Simulation summary

W2Mo2Ir3Pt in Pmm2
functional: PBEsol
DOS within ~0.4 eV of E_F: 0.564 states/eV per atom

Pt2NiCu3(100) surface in C2/m, 15.6 Å thick film
functional: r²SCAN-L
electron work function: 4.85 eV

Fe3Pt2Ni3 in Pmmm, neutral Ni vacancy (next to 4 Fe, 4 Ni and 4 Pt), 32-atom cell, from the pure elements
functional: PET-OMat-S (machine-learned potential)
formation energy E_f: 1.54 eV

TiNbGe in P-62m, (10-10) surface, 17.8 Å film
functional: HSE06
remark: doubtful: it includes the strain energy of another functional's geometry
surface formation energy: 2.42 J/m2

WCo4Al in P-3m1, (10-10) surface, 12.0 Å film
functional: HSE06
computed band gap E_g: 0.00 eV

MgTiAuAg in F-43m
functional: r²SCAN+rVV10
V/N: 16.9 Å^3/atom

Ni8Sb(001) surface in I4/mmm, 3.6 Å thick film
functional: MVS
DOS within ~0.2 eV of E_F: 1.639 states/eV per atom
spin polarization around the Fermi energy: -89.51 %
maximum local spin moment: 0.679 μ_B

MgYPdAu(110) surface in F-43m, 11.9 Å thick film
functional: r²SCAN+SOC
electron work function: 3.39 eV

MgScPd4Ga2(10-10) surface in R-3m, 6.4 Å thick film
functional: r2SCAN
electron work function: 3.85 eV

Sr3Cu2Sn7 in P2/m, V_Sr^0 center (next to 4 Cu and 10 Sn), 24-atom cell, μ_i = μ_i(pure element)
functional: r2SCAN
formation energy E_f: 3.00 eV

YRhAu2 in P4/mmm, V_Au^0 center, 32-atom supercell
functional: LDA
DOS within ~0.4 eV of E_F: 0.182 states/eV per atom

Tl2ReCl2Br4(001) surface in C2/m, 17.7 Å thick film
functional: r2SCAN
remark: not the ground state
surface formation energy: 0.08 J/m2

Co2SnGe in P2_1/c
functional: MACE-MPA-0 (machine-learned potential)
E_f: -0.14 eV per atom

Al6P3As2Sb in Cm, neutral As-on-P antisite (site 1 of 3), 36-atom cell
functional: HSE06
computed largest energy gap near the Fermi level: 1.461 eV
computed HOMO-LUMO gap: 1.461 eV

Ta2V3W in R-3m
functional: HSE06
V/N: 15.4 Å^3/atom

Sc5S6 in C2/m, In_Sc center (site 3 of 3), 1/15 substitution
functional: r²SCAN+rVV10
DOS within ~0.4 eV of E_F: 0.414 states/eV per atom